Computed values

Ti6CoNi2 (space group Amm2)
functional: r2SCAN
permittivity at 633 nm (ε1): 8.4
permittivity at 633 nm (ε2): 23

GaW3 (space group Pm-3n)
functional: r2SCAN
permittivity at 633 nm (ε1): 7.6
permittivity at 633 nm (ε2): 32

AuTa2C (space group R-3m)
functional: r2SCAN
permittivity at 633 nm (ε1): -0.79
permittivity at 633 nm (ε2): 21

Sn4ZnIr3Ba2 (space group P-4m2)
functional: r2SCAN
permittivity at 633 nm (ε1): -7.6
permittivity at 633 nm (ε2): 18

V3C (space group Cmcm)
functional: r2SCAN
permittivity at 633 nm (ε1): 5.9
permittivity at 633 nm (ε2): 27

Ga3CuMg3 (space group C2/m)
functional: r2SCAN
permittivity at 633 nm (ε1): -5.3
permittivity at 633 nm (ε2): 22

Sr5Ge2Si (space group I4/mcm)
functional: r2SCAN
permittivity at 633 nm (ε1): 15
permittivity at 633 nm (ε2): 11

AlPtScSi (space group Cmc21)
functional: r2SCAN
permittivity at 633 nm (ε1): 4.9
permittivity at 633 nm (ε2): 22

Sn4InCu3Sr2 (space group P-4m2)
functional: r2SCAN
permittivity at 633 nm (ε1): 5.7
permittivity at 633 nm (ε2): 19

LaPt2Al3 (space group P6/mmm)
functional: r2SCAN
permittivity at 633 nm (ε1): -5.3
permittivity at 633 nm (ε2): 14

Cu2Ni2Ca3As4 (space group P-3m1)
functional: r2SCAN
permittivity at 633 nm (ε1): 0.96
permittivity at 633 nm (ε2): 9.4

CuPtRhHf (space group Pmmm)
functional: r2SCAN
permittivity at 633 nm (ε1): 23
permittivity at 633 nm (ε2): 35

Sn4Sb3 (space group R-3m)
functional: r²SCAN+rVV10
permittivity at 633 nm (ε1): -36
permittivity at 633 nm (ε2): 30

Al5Pd4Rh (space group P4/mmm)
functional: r2SCAN
permittivity at 633 nm (ε1): -7.0
permittivity at 633 nm (ε2): 4.0

Ir6ZrY5 (space group Immm)
functional: r2SCAN
permittivity at 633 nm (ε1): -6.7
permittivity at 633 nm (ε2): 12

Y4Ir2Au (space group R-3m)
functional: r2SCAN
permittivity at 633 nm (ε1): -0.28
permittivity at 633 nm (ε2): 17

Ni3Te4Se2 (space group C2/m)
functional: r2SCAN
permittivity at 633 nm (ε1): -9.2
permittivity at 633 nm (ε2): 24

CuNi3La2Ge4 (space group P-4m2)
functional: r2SCAN
permittivity at 633 nm (ε1): 0.29
permittivity at 633 nm (ε2): 11

YPdZnSi2 (space group I-4m2)
functional: r2SCAN
permittivity at 633 nm (ε1): 0.30
permittivity at 633 nm (ε2): 22

PdTi2Zr (space group P4/mmm)
functional: r2SCAN
permittivity at 633 nm (ε1): -8.1
permittivity at 633 nm (ε2): 22

Al2Ga8Ag (space group P4/mmm)
functional: r2SCAN
permittivity at 633 nm (ε1): -55
permittivity at 633 nm (ε2): 29

ScZrCS (space group P63mc)
functional: r2SCAN
permittivity at 633 nm (ε1): 11
permittivity at 633 nm (ε2): 7.3

Bi3Sn3Ca2 (space group P-62m)
functional: r²SCAN+rVV10
permittivity at 633 nm (ε1): 18
permittivity at 633 nm (ε2): 37

Zn3Ir (space group Pmmn)
functional: r2SCAN
permittivity at 633 nm (ε1): -0.37
permittivity at 633 nm (ε2): 24

Li2CaIn (space group Fm-3m)
functional: r2SCAN
permittivity at 633 nm (ε1): 3.4
permittivity at 633 nm (ε2): 15

Co3Fe5 (space group R-3m)
functional: r2SCAN
permittivity at 633 nm (ε1): -0.71
permittivity at 633 nm (ε2): 21

AuPt4P (space group C2/c)
functional: r2SCAN
permittivity at 633 nm (ε1): -0.29
permittivity at 633 nm (ε2): 20

Zr5H8 (space group I4/m)
functional: r2SCAN
permittivity at 633 nm (ε1): -0.39
permittivity at 633 nm (ε2): 16

tetragonal Mn3Ge (space group I4/mmm)
functional: r2SCAN
permittivity at 633 nm (ε1): 4.9
permittivity at 633 nm (ε2): 22

InZn4Au3Ca2 (space group P-4m2)
functional: r2SCAN
permittivity at 633 nm (ε1): -18
permittivity at 633 nm (ε2): 14

SnAg2Ca4 (space group R-3m)
functional: r2SCAN
permittivity at 633 nm (ε1): -7.6
permittivity at 633 nm (ε2): 16

ZrSc3S4 (space group P2/c)
functional: r2SCAN
permittivity at 633 nm (ε1): -9.7
permittivity at 633 nm (ε2): 4.4